First-principles data

| Formula | Symmetry | System | Method | Remark | Work function [eV] |
|---|---|---|---|---|---|
| In2 Sn1 Sr1 Zn1 | I4mm | (100) facet, 7.1 Å film | HSE12s | - | 3.80 |
| Hf3 Se2 | I4/mmm | two-dimensional crystal, 3 layers | r2SCAN+rVV10 | doubtful | 3.94 |
| Hf2 S10 Sn1 Ti2 | - | As-for-S substitution (next to 1 Sn and 2 Ti) in a sheet, 1 in 30 | DFT (PBEsol) | doubtful | 5.96 |
| Co6 Nb6 Ta1 | R-3m | (10-11) facet, 12.6 Å film | DFT (r2SCAN) | - | 4.13 |
| IrPt2Sn4 | R-3m | (11-20) surface, 10.6 Å film | hybrid DFT (HSE06) | - | 4.66 |
| Ag1 Co1 Y4 | C2/c | (110) facet, 13.5 Å film | DFT (PBEsol) | - | 3.20 |
| Ga1 Pt2 Sb1 Ti2 | I-42d | (110) facet, 6.4 Å film | DFT (r2SCAN) | - | 4.26 |
| Ge2 Ir1 La1 Si1 | I4mm | (100) facet, 6.6 Å film | vdW-DF2 | - | 3.95 |
| Fe7Co2 | P-3m1 | (10-10) surface, 13.7 Å film | DFT (r2SCAN) | - | 4.20 |
| Bi3 La7 N2 | Cmmm | (010) facet, 12.7 Å film | hybrid DFT (HSE06) | - | 2.51 |
| Po1 Y1 | Fm-3m | (10-10) facet, 7.6 Å film | DFT (PBEsol) | - | 3.70 |
| Ca4AlSn3 | I4/mcm | (101) surface, 13.3 Å film | DFT (PBEsol) | - | 3.25 |
| C4 Ta1 V5 | - | (100) surface slab, about 12 Å thick (on the ordered crystal's own axes) | MS0 | - | 4.36 |
| Ag1 Ga1 Pd2 | P4/mmm | (110) facet, 4.1 Å film | mBEEF | doubtful | 4.42 |
| rock-salt YS | Fm-3m | (001) surface, 16.4 Å film | DFT (r2SCAN) | - | 2.23 |
| Fe1 Zn2 | Cmcm | (001) facet, 8.4 Å film | hybrid DFT (HSE06) | - | 4.56 |
| Al1 Ni2 V1 | P4/mmm | (110) facet, 3.7 Å film | DFT-LDA | - | 4.58 |
| Cs2 Ni1 Pt2 Se4 | Fmmm | (110) facet, 11.3 Å film | HLE16 | - | 4.69 |
| Fe3Co5 | P3m1 | (11-20) surface, 4.9 Å film | DFT (r2SCAN) | - | 4.28 |
| Al1 Au6 Pd2 | - | (100) surface slab, about 14 Å thick (on the ordered crystal's own axes), with Ag for the outermost Au | hybrid DFT (HSE06) | - | 4.41 |
| Sc2Rh6B | Fm-3m | (111) surface, 4.6 Å film | hybrid DFT (HSE06) | - | 4.57 |
| Ag2 F5 H2 | Immm | (010) facet, 9.6 Å film | hybrid DFT (HSE06) | doubtful | 7.93 |
| Ga1 Ru2 Sc4 Zn1 | R-3m | (11-20) facet, 6.9 Å film | DFT (r2SCAN) | - | 3.89 |
| Ca1 Ga1 Rh1 Y1 | Amm2 | (010) facet, 8.1 Å film | BEEF-vdW | - | 3.19 |